DFT results

compound  symmetry  case  theory  average DOS within approximately ±0.4 eV of the Fermi level [states/eV per atom]  DOS spin polarization near EF [%]  net spin magnetisation per cell [μB]  maximum atom-resolved spin moment [μB]
MnCoPdNi  Pmmm  Zn substituting for Ni, 25% Zn  GGA-PBE  1.074  -31.04  23.2  3.381